Calculated properties

Calculations on FePd3 (P4/mmm) with EAM (force field) yield a highest zone-centre vibration of the computed cell of 227.5 cm⁻¹. Calculations on zircon-type YAsO4 (I41/amd) with DFT (PBEsol) yield a highest zone-centre vibration of the computed cell of 861.9 cm⁻¹. With MACE-MPA-0 (machine-learned potential), we obtain for PtCo2NiGe2 (Pmm2) a highest zone-centre vibration of the computed cell of 309.4 cm⁻¹ and an energy of mixing from PtNi3Ge2 and PtCo3Ge2 in the P4mm structure of 2.993 meV/atom. With rVV10, we obtain for Ir2SOCl2 (Pm) a highest zone-centre vibration of the computed cell of 499.5 cm⁻¹. Calculations on BaRa3F8 (Pm-3m) with HSE06 hybrid DFT yield a highest zone-centre vibration of the computed cell of 306.8 cm⁻¹ and an energy of mixing from RaF2 and BaF2 in the Fm-3m structure of 2.281 meV/atom. Calculations on Al2Ga2P3As (Fmm2) with DFT (PBEsol) yield a highest zone-centre vibration of the computed cell of 431.9 cm⁻¹. Calculations on Sc4Nb3VSi4 (I-42m) with MACE-MPA-0 (machine-learned potential) yield a highest zone-centre vibration of the computed cell of 306.0 cm⁻¹. With PET-OMat-S (machine-learned potential), we obtain for Zr2Zn (C2/m) a highest zone-centre vibration of the computed cell of 198.2 cm⁻¹. With r2SCAN meta-GGA, we obtain for ScAlN2 (Cmmm) a highest zone-centre vibration of the computed cell of 792.2 cm⁻¹. Calculations on silicon diselenide (P-3m1) with r2SCAN+D3(BJ) yield a highest zone-centre vibration of the computed cell of 473.9 cm⁻¹. Calculations on SrAu2Al3 (P6/mmm) with PET-OMAD-S (machine-learned potential) yield a highest zone-centre vibration of the computed cell of 362.1 cm⁻¹. With PET-MAD-S 1.6 (machine-learned potential), we obtain for HfZrRu2Sb2 (P-4m2) a highest zone-centre vibration of the computed cell of 181.8 cm⁻¹ and an energy of mixing from HfRuSb and ZrRuSb in the F-43m structure of 1.511 meV/atom.